DFT (PBEsol) predicts that a neutral N vacancy in Hf3MnN (Cmcm) (30-atom cell, from the pure elements) has a formation energy of 3.80 eV.

BEEF-vdW gives a neutral Se vacancy (site 3 of 3) in HgZn5Se3Te3 (P3m1) (36-atom cell, from the pure elements) (remark: doubtful: it includes the strain energy of another functional's geometry) a formation energy of 0.98 eV.

DFT (PBEsol) predicts that V<sub>Ir</sub><sup>0</sup> (site 2 of 3) in Ir<sub>3</sub>RhAl<sub>6</sub> (P3m1) (30-atom supercell, referenced to the pure elements) has a formation energy of 1.69 eV.

BEEF-vdW predicts that V<sub>Al</sub><sup>0</sup> (site 1 of 2) in Hf<sub>4</sub>Ta<sub>2</sub>Al<sub>3</sub>C<sub>3</sub> (C2/c) (24-atom supercell, referenced to the pure elements) (remark: doubtful: it includes the strain energy of another functional's geometry) has a formation energy of 3.11 eV.

r²SCAN+SOC gives V<sub>Hf</sub><sup>0</sup> (site 1 of 3) in Hf<sub>5</sub>Ru<sub>4</sub>Zn (P4/mmm) (40-atom supercell, referenced to the pure elements) (remark: doubtful: it includes the strain energy of another functional's geometry) a formation energy of 4.50 eV.

HSE06 hybrid DFT gives V<sub>F</sub><sup>0</sup> (next to 2 Cd) in CsK<sub>2</sub>CdF<sub>5</sub> (Immm) (36-atom supercell, referenced to the pure elements) (remark: doubtful: it includes the strain energy of another functional's geometry) a formation energy of 5.32 eV.

r2SCAN meta-GGA predicts that V<sub>Na</sub><sup>0</sup> (6-fold site) in Na<sub>3</sub>InP<sub>2</sub>O<sub>8</sub> (C2/m) (42-atom supercell, referenced to the pure elements) has a formation energy of 5.21 eV.

SCAN+rVV10 predicts that V<sub>Pt</sub><sup>0</sup> (site 3 of 4) in Pt<sub>9</sub>InSn<sub>2</sub> (P4/mmm) (24-atom supercell, referenced to the pure elements) (remark: doubtful: it includes the strain energy of another functional's geometry) has a formation energy of 1.19 eV.

rVV10 gives a neutral Te vacancy (next to 3 W) in TaW3Se5Te3 (Pm) (24-atom cell, from the pure elements) a formation energy of 2.64 eV.

DFT-LDA predicts that V<sub>Cu</sub><sup>0</sup> (7-fold site) in Y<sub>2</sub>Cu<sub>2</sub>GeSn (P3m1) (24-atom supercell, referenced to the pure elements) (remark: doubtful: it includes the strain energy of another functional's geometry) has a formation energy of 1.04 eV.

r²SCAN+D3(BJ) gives a neutral B vacancy (site 1 of 3) in AlB3P4 (R3m) (32-atom cell, from the pure elements) a formation energy of 3.29 eV.

WC predicts that In<sub>i</sub><sup>0</sup> in InAl<sub>5</sub>P<sub>6</sub> (C222) (24-atom supercell, referenced to the pure elements) (remark: doubtful: it includes the strain energy of another functional's geometry) has a formation energy of 3.81 eV.